Simulation summary

amorphous W–Zr–Ti–Si (61 at.% W, 13 at.% Zr, 9 at.% Ti and 17 at.% Si)
functional: r2SCAN
remark: a learned potential made the glass
mass density: 13.3 g/cm³

amorphous Zr–Nb (79 at.% Zr and 21 at.% Nb)
functional: r2SCAN
remark: a learned potential made the glass; some cells are partly ordered; this method failed its lab check
total thermal conductivity κ_tot at 600 K: 11.7 W/m-K